* L12 Pt$_{3}$Zn, in the unit cell of Pt$_{3}$Ag: rVV10 (remark: doubtful) mean Fermi velocity 3.537 10⁵ m/s
* rhombohedral Pb$_{2}$SeTe (R-3m), under biaxial strain of +1% in the (0001) plane: PET-OMat-S (machine-learned potential) energy relative to the unstrained cell 0.971 meV/atom, mean in-plane stress, positive in tension 0.499 GPa
* hexagonal Ta$_{3}$SeI$_{7}$ (P6$_{3}$mc), pressure: 4 GPa: PBE0@PBE calculated smallest direct gap 1.907 eV
* Ge5SiN8 (I-4): PBEsol (remark: doubtful) formation energy -0.26 eV per atom
* orthorhombic CdSn$_{2}$O$_{5}$ (Cmcm): PBE volume 14.7 Å³ per atom
* cubic K$_{2}$TaNbO$_{6}$ (Fm-3m): LDA (remark: without LO-TO splitting) highest zone-center phonon frequency 928 cm⁻¹
* CuGaC2O6 (R-3): revPBE mean electron effective mass 0.87 electron masses
* SnSb$_{2}$Te$_{4}$, sheet: HSE06 (remark: doubtful: the step to a band edge, which was taken from another method's bands, may not hold here) ionization potential 4.87 eV
* cubic TiV$_{4}$Mo (F-43m), +1.6% uniaxial deformation along [001]: PBEsol calculated band gap 0.00 eV
* monoclinic HfNiGeSi (Pm), under biaxial strain of +1.2% in the (001) plane: PBE longest distance from Si to its first shell of neighbours 2.452 Å, strain normal to the (001) plane -1.145 %
* AlSbP2Br2 (P2/m): PBEsol+D3(BJ) density of states within about 0.2 eV of the Fermi level 0.237 states/eV per atom
* monoclinic MgCo$_{3}$O$_{4}$ (P2/m): rigid-ion Morse (force field) (remark: doubtful) bulk modulus 161 GPa
* orthorhombic CaGe$_{2}$ (Cmmm): PBE (remark: doubtful) mean Fermi velocity 7.439 10⁵ m/s
* tetragonal YCd$_{4}$SbO$_{4}$ (P4/mmm): PBE volume 18.5 Å³ per atom
* GeCO4 (C2), at 5 GPa: PET-MAD-S 1.6 (machine-learned potential) volume 12.0 Å³ per atom
* Co2Ga10HfSr (Pmmm): MACE-MPA-0 (machine-learned potential) bulk modulus 81 GPa
* tetragonal SiSn (I-4m2): LDA volume 20.6 Å³ per atom
* BiInGa2O6 (P-3m1): SevenNet-0+D3(BJ) (machine-learned potential) (remark: without LO-TO splitting) highest zone-center phonon frequency 621 cm⁻¹
* monoclinic MoSSe (Cm), under biaxial strain of +1% in the (100) plane: GFN1-xTB (tight binding) (remark: doubtful: it relaxed to a cell whose proportions differ from the given one's by over 8%) volume 19.4 Å³ per atom
* trigonal MgGeN$_{2}$ (P3m1): PET-OMat-S (machine-learned potential) elastic constant C44 56.97 GPa
* MoAl5 (P6322): PBE density of states within about 0.4 eV of the Fermi level 0.198 states/eV per atom, shear modulus (Hill average) 95.84 GPa, Young's modulus (Hill average) 227.2 GPa, elastic constant C11 234.0 GPa, elastic constant C12 58.51 GPa, elastic constant C13 57.38 GPa
* tetragonal CoAg$_{3}$Cu$_{2}$ (P4mm), pressure: 4.5 GPa: PBE lattice constant a 2.773 Å, lattice constant c 11.10 Å, density 9.913 g/cm³, mean distance to the nearest neighbour 2.604 Å, shortest distance from Co to its first shell of neighbours 2.470 Å, change in volume -3.541 %
* trigonal WMoSe$_{2}$Te$_{2}$ (P3m1): PBE calculated smallest direct gap 1.176 eV
* tetragonal Ba$_{3}$TaSn$_{2}$O$_{9}$ (P4/mmm): SevenNet-0 (machine-learned potential) bulk modulus 113 GPa
* rhombohedral RuCoSi$_{4}$ (R-3m), pressure: 1.5 GPa: PBEsol volume 13.5 Å³ per atom
* hexagonal TaN (P6$_{3}$/mmc): PBEsol lowest optical phonon at the zone centre (negative if imaginary) 121.4 cm⁻¹
* trigonal W$_{2}$MoReSe$_{8}$ (P3m1), -1% uniaxial deformation along [1-100]: PBE+D3(BJ) net magnetic moment 0.01 μB per atom
* tetragonal Mn$_{6}$IrNi (P4/mmm): MACE-MPA-0 (machine-learned potential) elastic constant C44 156.1 GPa, Poisson's ratio (Hill average) 0.161, longitudinal speed of sound in a polycrystal 5.201 km/s, transverse speed of sound in a polycrystal 3.305 km/s, elastic Debye temperature 473.9 K
* Ba2ZrPbO6 (P4/mmm): vdW-DF-C09 (remark: doubtful: it includes the strain energy of another functional's geometry) formation energy -2.89 eV per atom
* orthorhombic Cu$_{2}$ZnPbS$_{4}$ (Pmn2$_{1}$): r²SCAN density 5.307 g/cm³, mean distance to the nearest neighbour 2.335 Å, lattice constant a 7.742 Å, lattice constant b 6.690 Å, lattice constant c 6.378 Å, shortest distance from Pb to another atom 2.593 Å
* monoclinic TiMoS$_{3}$ (P2$_{1}$/m), under biaxial strain of -2.25% in the (001) plane: GFN1-xTB (tight binding) (remark: doubtful: it relaxed to a cell whose proportions differ from the given one's by over 8%) volume 17.9 Å³ per atom
* monoclinic TiMoSi$_{2}$ (P2$_{1}$/m), -2.4% uniaxial deformation along [001]: PBEsol volume 14.0 Å³ per atom